At the DD-RSH-CAM level, the point defect Mn_Cd in zinc-blende CdS (F-43m) shows a r_min(Mn–S), charge state q = 0 of 2.49 Å and a distance of the Mn atom from the lattice site, charge 0 of 0.02 Å.

According to r2SCAN-D4//ωB97X-D3(BJ), the reaction Fe(CO)4(N2)(g) + e⁻ → Fe(CO)4⁻(g) + N2(g) (remark: not checked against measurements; the double hybrid and the other functionals disagree) has a thermochemical threshold at 0 K of -1.87 eV.

At the r2SCAN+rVV10 level, the reaction La(acnac)* + 2 Cl* → La vacancy + LaCl2(acnac)(g) (acnac = 4-iminopent-2-en-2-olate) at a top La atom (originally bonded to 8 Cl) on LaCl3 (10-10) surface (1.96 nm² cell) (remark: not checked against measurements) shows an energy required for desorption of the etch product of 4.67 eV.

At the PBEsol level, the band of the symmetric Ru-C stretch of CH2 bonded to C and Ru (one mode per cell) at the reacting site after the step Ru(dmbd)(CO)3 → Ru(dmbd)(CO)2* + CO* (dmbd = 2,3-dimethylbutadiene) on clean Mo(110) surface (1.1 nm² cell) (remark: not checked against measurements; the product may have lower forms) shows an IR band intensity per simulation cell (electric field along the surface normal) of 1.2 km/mol.

According to DD-PBE0 on HSE06 geometries, the Zr_Hf-C_O complex in monoclinic HfO2 (P2_1/c) (charge +1, spin 1/2, on the O site with 3 Hf at a mean 2.08 Å, about C1 symmetry, nucleus: O with 2 Hf at 2.04 to 2.13 Å and 1 Zr at 2.10 Å, 2.74 Å from the atom with the most spin) has a Fermi contact hyperfine coupling a_iso of ¹⁷O of -6.47 MHz, an A_dip(¹⁷O) (A∥ = A_iso + 2A_dip) of -4.05 MHz, an eQV_zz/h at the ¹⁷O nucleus of 0.59 MHz and a ∫(ρ↑ − ρ↓) dV over the atom's Voronoi cell of 0.031 electrons.

At the r2SCAN on HSE06 geometries level, Ag on In's site in bixbyite In2O3 (Ia-3) (charge +1, spin 1/2, on the In site with 6 O at a mean 2.18 Å, about Ci symmetry, nucleus: In with 6 O at 2.11 to 2.22 Å, 3.84 Å from the atom with the most spin, mean of 2 alike) shows an indium-115 quadrupole coupling constant eQV_zz/h of -127 MHz and a ∫(ρ↑ − ρ↓) dV over the atom's Voronoi cell of 0.001 electrons.

According to ωB97M-V/SMD//B3LYP-D4, the first intermediate in the aqueous cleavage of the Zr-O bond of Zr(OSiH3)2(OH)-OSiH3 (a cluster model of a silicate of Zr) by HF2⁻ (3 further explicit waters, etchant at 1 mol/L, a path on which the metal first binds the new group; at this point: with the bond whole and a new group other than water on the metal) has a Wiberg index of the scissile Zr–O bond to the leaving group of 0.79, an intrinsic atomic orbital (IAO) charge on the Zr center of 1.73 e, a partial charge on the leaving oxygen from intrinsic atomic orbital analysis of -0.94 e and a Wiberg index of the Zr–F bond just formed of 0.61.

According to ωB97M-V/SMD//B3LYP-D4, Ge–Ge bond scission in GeH2(OH)-GeH3 (Ge cluster model) by aqueous OH⁻ in the presence of N(CH3)4⁺ (3 further explicit waters, etchant at 1 mol/L, its parts already together, associative path) (remark: this method missed its lab check) has an electronic energy ΔE of the prereaction complex referenced to the free reactants of -52.6 kJ/mol, an electronic energy of the first transition state (Ge–O bond formation with hydrogen transfer) with respect to the isolated reactants of -16.2 kJ/mol, an electronic energy of INT1 (adduct) relative to the isolated reactants of -39.8 kJ/mol, a relative electronic energy of TS2 (Ge–Ge scission, separated reactants = 0) of 0.4 kJ/mol, an Eel(INT2, bond cleaved, new group on the center) − Eel(separated reactants) of -15.0 kJ/mol and a ΔE(TS3, H transfer) relative to isolated reactants of 26.2 kJ/mol.